First-principles data

formula	system	method	remark	result
hydroxylated wurtzite ZnO(0001), with 5.6 bridging OH per nm²	band of the Mo-O stretch of OH bonded to Mo and Zn (mixed with the skeletal bend at Zn bonded to four O; bend of OH bonded to three Zn; one mode per cell) at the reacting site after the step O-H* + MoO2Cl2 → O-MoO2Cl* + HCl, 1.1 nm² cell	GGA-PBEsol	the slab has an unscreened polarization field; the product may have lower forms	bond length averaged over the stretching bonds 2.042 Å
CH₃CHCH₂ adsorbed on Al-terminated γ-TiAl(110)	-	r2SCAN+rVV10//rev-vdW-DF2	the same calculation in rev-vdW-DF2 missed its lab check; the slab's lower magnetic state isn't used	adsorption energy (negative values indicate binding) -0.45 eV; formation energy w.r.t. CH₄(g) + H₂(g) 2.72 eV
Hf(MeCp)2Me(OMe) adsorbed on bare W(110)	coverage 0.67 per nm², reacted: split into HfC13H17O (on W) and CH3 (on W), 1 Hf-C bond opened	r2SCAN+rVV10	this method missed its lab check; other products may be lower	energy of reactive adsorption from the gas phase, negative for exothermic adsorption -3.08 eV
perovskite phase of SrTiO₃	(110) film clamped to the lattice of SrVO3, space group Imma, pseudocubic axes a ≤ b	DFT-LDA	the same calculation in r2SCAN+rVV10 missed its lab check; functionals disagree on whether it's polar; r2SCAN+rVV10 missed a lab check of how strain shifts anatase's soft mode; omits the quantum motion that keeps real SrTiO3 non-polar	polar soft-mode frequency ωSM along a 77 cm^-1; soft-mode wavenumber along b 77 cm^-1; soft-mode wavenumber along c 154 cm^-1; soft-mode fraction of the ionic dielectric constant along a 0.13; ratio of the soft-mode dielectric strength to the ionic permittivity along b 0.86; Δε_soft/ε_ion along c 0.76